{"formula": "monoclinic HfO2", "sg": "P21/c", "case": "interstitial H next to interstitial H, charge 0, C1 symmetry", "xc": "PBEsol at r²SCAN's lattice", "bond length r(H–H) in the defect center [angstrom]": 0.771}